First-principles data

r2SCAN predicts that SrHN (space group Cmcm, no. 63) has a lattice parameter along the a axis of 5.208 angstrom, a cell length b of 6.320 angstrom, a unit-cell parameter c of 5.464 angstrom, a mass density of 3.791 g cm⁻³, an average nearest-neighbor distance of 1.503 angstrom and an average nearest-neighbor distance around Sr (CN = 10) of 2.728 angstrom.
r2SCAN gives Cd2TeSe (space group P-4m2) a mass density of 5.599 g cm⁻³, an average nearest-neighbor distance of 2.719 angstrom, an average nearest-neighbor distance around Te (CN = 4) of 2.815 angstrom and an average nearest-neighbor distance around Se (CN = 4) of 2.687 angstrom.
v2-sregTM gives half-Heusler IrNbGe a calculated min. direct gap of 1.303 eV.
HISS predicts that intermetallic MnPt8 (space group I4/mmm, no. 139) (+2.25% shear deformation between [100] and [001]) has a magnetic moment of 0.88 Bohr magnetons per atom.
DSH predicts that silver titanium chloride (Ag2TiCl6) (space group R-3, no. 148) (in the unit cell of Ag2ZrCl6) has a calculated electronic band gap of 4.10 eV.
HSE06 predicts that barium iron cobalt oxide (Ba4FeCoO6) (space group C2/m, no. 12) has an average volume per atom of 17.0 Å3/atom.
PET-OMAD-S (machine-learned potential) gives CdZn5STe2Se3 (space group Cm) a shear modulus (VRH average) of 23.81 GPa, a modulus of elasticity (Hill average) of 62.59 GPa, a maximum zone-centre vibrational frequency of the computational cell of 297.9 cm^-1, an E_mix (ref. CdZn5SSe5 and CdZn5STe5, both Cm) of 11.90 meV atom⁻¹, a Poisson's ratio (Voigt–Reuss–Hill average) of 0.315 and a longitudinal sound velocity vl (polycrystalline) of 4.022 km/s.
HSE06 predicts that LuAlO3 (LuAP) (space group P21/m, no. 11) (remark: without LO-TO splitting) has a highest-frequency Γ mode without LO–TO splitting of 798 cm^-1.